Compound & Symmetry & Theory & ∂Eg/∂p [meV/GPa] & Calculated bandgap volume deformation potential αV [eV] & Calculated volume deformation potential of the minimum direct band gap [eV] & Bulk modulus [GPa] \\
\hline
C3H10N9NaO5 & Pc & r²SCAN+rVV10 & -70.1 & 1.61 & 0.63 & 22.9 \\